DFT results

We ran r²SCAN+rVV10 on P42/ncm AuI(001) on P63/mmc AgAlO2(10-10) and found that its separation work is 0.301 J/m², its shortest interfacial contact distance is 3.01 Å and its interface dipole is -0.171 eV.

We ran HSE06 on CaCdHf₂O₆ (R3̄) and found that its calculated band gap is 5.18 eV.

We ran r²SCAN on Hf₂AlN MAX phase and found that its volume is 15.6 Å^3/atom.

When NdOBr (001) [P4/nmm] grown on Zn₂SnO₄ (010) [Imma] [spinel (110)] is calculated with r²SCAN+rVV10, the separation work is 0.341 J/m², the shortest interfacial contact distance is 3.06 Å and the interface dipole is -0.811 eV.

When Au (111) [Fm3̄m] grown on SrO (100) [Fm3̄m] is calculated with r²SCAN+rVV10, the shortest interfacial contact distance is 2.73 Å and the interface dipole is 2.06 eV.

We ran r²SCAN+rVV10 with HSE06 band edges on a film of CdCl₂ (0001) [R3̄m] on Ag₂BaS₂ (0001) [P3̄m1] and found that its Ev(CdCl₂) - Ev(Ag₂BaS₂) is -3.61 eV and its Ec(CdCl₂) - Ec(Ag₂BaS₂) is -0.732 eV.

We ran r²SCAN+rVV10 with HSE06 band edges on a film of KCl (110) [Fm3̄m] on TlCl (110) [Pm3̄m] and found that its Ev(KCl) - Ev(TlCl) is -1.62 eV and its Ec(KCl) - Ec(TlCl) is 2.71 eV.

We ran r²SCAN+rVV10 on Pm (0001) [P6₃/mmc] grown on BeO (112̄0) [P6₃mc] and found that its shortest interfacial contact distance is 2.39 Å and its interface dipole is 0.206 eV.

When the PdBi₂–1L-HfSe₂ interface is calculated with r²SCAN+rVV10, the work of separation without relaxation is 0.395 J/m², the interfacial spacing is 3.32 Å, the work function Φ of the contact is 3.77 eV and the vacuum level shift on adding the 2D layer is 1.14 eV.

We ran r²SCAN+rVV10 on TaIr₃ (100) [Pm3̄m] grown on NbPd₃ (001) [I4/mmm] and found that its separation work is 7.05 J/m², its shortest interfacial contact distance is 2.73 Å and its ΔΦ (TaIr₃ relative to NbPd₃) is 0.244 eV.

When Fm-3m MgS(100) on Pmc21 AlInN2(010) [wurtzite (10-10)] is calculated with r²SCAN+rVV10, the separation work is 1.09 J/m², the shortest interfacial contact distance is 2.13 Å and the interface dipole is 0.0370 eV.

When Zr₂Si (dizirconium silicide) (I4/mcm) is calculated with r²SCAN, the elastic shear modulus is 95 GPa and the elastic modulus is 230 GPa.

We ran r²SCAN+rVV10 on PdAs₂ (100) [Pa3̄] grown on BaSnO₃ (110) [Pm3̄m], fit 3 and found that its shortest interfacial contact distance is 1.84 Å and its interface dipole is 0.689 eV.

When a film of SrF₂ (110) [Fm3̄m] on Mg₃NF₃ (100) [Pm3̄m] is calculated with r²SCAN+rVV10 with HSE06 band edges, the Ev(SrF₂) - Ev(Mg₃NF₃) is -4.19 eV and the Ec(SrF₂) - Ec(Mg₃NF₃) is -0.597 eV.

When La(111) on CaF2(110) (fluorite structure) is calculated with r²SCAN+rVV10, the interfacial separation is 2.68 Å.

When Pmc21 AlGaN2(100) [wurtzite (11-20)] on F-43m GaP(110) is calculated with r²SCAN+rVV10, the separation work is 1.39 J/m², the shortest interfacial contact distance is 1.79 Å and the interface dipole is -0.327 eV.

We ran r²SCAN+rVV10 on Zr₃GeO₈ (001) [I4̄2m] grown on Cs₂O (0001) [R3̄m] and found that its separation work is 0.364 J/m² and its shortest interfacial contact distance is 3.29 Å.

When Ru (0001) [P6₃/mmc] grown on MgO₂H₂ (0001) [P3̄m1] is calculated with r²SCAN+rVV10, the shortest interfacial contact distance is 2.56 Å and the interface dipole is 1.28 eV.

When HfN (100) [Fm3̄m] on an AlInP₂ (112) [P4̄m2] [zincblende (110)] substrate is calculated with r²SCAN+rVV10 with HSE06 band edges (remark: this method failed a lab check: a barrier's change between two metals on one substrate), the Schottky barrier height for electrons is 1.38 eV and the Schottky barrier height for holes is 0.804 eV.

We ran r²SCAN+rVV10 with HSE06 band edges on a film of PdSe (001) [P4₂/mbc] on AlNbO₄ (001) [C2/m] and found that its Ev(PdSe) - Ev(AlNbO₄) is 3.29 eV and its Ec(PdSe) - Ec(AlNbO₄) is -0.917 eV.

When MgB₂C₂ (Cmce) is calculated with r²SCAN, the net spin moment is 0.00 μB/atom.

When La₁₀Si₈O₃ (101̄0) [P6/mmm] grown on HfN (100) [Fm3̄m] is calculated with r²SCAN+rVV10, the separation work is 1.74 J/m², the shortest interfacial contact distance is 2.20 Å and the ΔΦ (La₁₀Si₈O₃ relative to HfN) is 0.874 eV.

When NaF (100) [Fm3̄m] grown on BaTiO₃ (100) [Amm2] is calculated with r²SCAN+rVV10, the separation work is 0.699 J/m², the shortest interfacial contact distance is 2.09 Å and the interface dipole is -1.42 eV.

When ZrO₂ (111) [Fm3̄m] grown on HfO₂ (111) [Fm3̄m] is calculated with r²SCAN+rVV10, the separation work is 2.53 J/m², the shortest interfacial contact distance is 2.19 Å and the interface dipole is -0.0787 eV.

We ran r²SCAN+rVV10 with HSE06 band edges on a film of BaO (100) [Fm3̄m] on BaMgF₄ (010) [Cmc2₁] and found that its Ev(BaO) - Ev(BaMgF₄) is 5.17 eV and its Ec(BaO) - Ec(BaMgF₄) is -1.06 eV.

When a film of MgI₂ (0001) [P3̄m1] on Bi₂GeTe₄ (0001) [R3̄m] is calculated with r²SCAN+rVV10 with HSE06 band edges, the Ev(MgI₂) - Ev(Bi₂GeTe₄) is -1.73 eV and the Ec(MgI₂) - Ec(Bi₂GeTe₄) is 2.06 eV.

When NaCl (100) [Fm3̄m] grown on Ca₂Sn (001) [Pnma] is calculated with r²SCAN+rVV10, the separation work is 0.384 J/m², the shortest interfacial contact distance is 3.01 Å and the interface dipole is -1.23 eV.

We ran r²SCAN+rVV10 on Fddd TiSi2(111) on P42/mnm SnO2(110) and found that its shortest interfacial contact distance is 1.72 Å and its interface dipole is -1.43 eV.

When Hf₂OsZn (Fm3̄m) is calculated with PBEsol, the net spin moment is 0.00 μB/atom.

When ZnGa2GeP4 (I-4) is calculated with r²SCAN, the calculated smallest direct gap is 1.41 eV.

When P63/mmc Hf(10-11) on Pnma SrSnO3(001) is calculated with r²SCAN+rVV10, the shortest interfacial contact distance is 1.98 Å and the interface dipole is 0.472 eV.

We ran HSE06 with spin–orbit coupling on the Zn₀.₃₁₂₅Cd₀.₆₈₇₅Se/MgS₀.₅Se₀.₅ heterojunction grown on InP(001) and found that its Ec(MgS₀.₅Se₀.₅) - Ec(Zn₀.₃₁₂₅Cd₀.₆₈₇₅Se) is 1.16 eV, its Ev(Zn₀.₃₁₂₅Cd₀.₆₈₇₅Se) - Ev(MgS₀.₅Se₀.₅) is 1.07 eV, its calculated energy gap of Zn₀.₃₁₂₅Cd₀.₆₈₇₅Se is 1.56 eV and its calculated energy gap of MgS₀.₅Se₀.₅ is 3.79 eV.